Computed values

[rev-vdW-DF2] SiHCl3 on Si-terminated tetragonal MoSi2(112) with 4.0 PF3 nm⁻² preadsorbed, periodic surface cell of 1.24 square nanometres (remark: an adsorbed state may be short-lived; the layer has a lower arrangement that the search missed; the search may have missed a lower arrangement of the layer): longest Cl–Si bond in the adsorbed species = 2.06 Å, length of the Si–H bond in the adsorbed state = 1.47 Å